Calculated properties

formula  system  functional  remark  result
amorphous In-Ga-Zn-O (In:Ga:Zn = 1:1:4)  O atom (bonded to 1 Ga and 2 Zn; to 1 Ga and 3 Zn without the defect; 2.90 Å from the defect) at an O vacancy with one H 3.6 Å away (charge -1; as H on metal; the missing O was bonded to 2 In and 2 Zn; the metals nearest to the vacant site are In at 1.8 Å, In at 2.1 Å, Zn at 2.3 Å, Zn at 2.4 Å and In at 3.5 Å)  LAK on r2SCAN geometries  such values missed their lab check; a learned potential made the glass; it may ionize in a larger cell; metals trap two of the electrons, and in HSE06 such forms are almost never as stable as charge +1; the sign means little, as η is near 1  ¹⁷O quadrupole coupling constant (C_Q) 3.86 MHz
α-alumina  Re on the Al site (ReAl), net spin 3 μB at charge +1 and 2 μB at charge 0  HISS  such barriers missed their lab check, and real ones can be far lower  Marcus barrier height for electron trapping at the defect with charge +1 1.95 eV
elementary step SiH2I2(ads) → SiHI2(ads) + H(ads) on Ni-terminated δ-Ni2Si(100) (cell axes b < a < c) at Ni precoverage of 22.9 nm⁻²  1.05 nm² cell  optB88-vdW//rev-vdW-DF2  the same calculation in rev-vdW-DF2 missed its lab check on clean surfaces' barriers; it may split as it lands; the saddle is mainly another motion than the bond's breaking; further bonds break past the saddle  intrinsic activation energy of the surface step, from the adsorbed reactant 0.07 eV
amorphous In-Ga-Zn-O (In:Ga:Zn = 1:4:1)  Ga atom (bonded to 5 O; 2.63 Å from the defect) at interstitial H (charge +1; as a hydroxyl; nearest metals Ga at 2.5 Å, Ga at 2.6 Å, Ga at 2.6 Å, Ga at 3.1 Å and Ga at 3.2 Å)  LAK on r2SCAN geometries  such values missed their lab check; a learned potential made the glass  NQCC C_Q for Ga-71 22.0 MHz